Calculations on orthorhombic Sr2Ag5Zn5 (space group No. 47) with DFT (r2SCAN) yield a plasma frequency of 6.09 eV, a rms Fermi velocity of 8.60 ×10⁵ m/s, a resistivity times mean free path of 12.3 ×10⁻¹⁶ Ω m², a lowest plasma frequency of 5.14 eV, a highest plasma frequency of 7.06 eV and a resistivity times mean free path along best axis of 9.85 ×10⁻¹⁶ Ω m².

With r2SCAN+rVV10, we obtain for monoclinic Nb2MoSe6 (space group No. 12) a plasma frequency of 1.69 eV, a rms Fermi velocity of 2.89 ×10⁵ m/s, a resistivity times mean free path of 54.7 ×10⁻¹⁶ Ω m², a lowest plasma frequency of 0.98 eV, a highest plasma frequency of 2.46 eV and a resistivity times mean free path along best axis of 28.9 ×10⁻¹⁶ Ω m².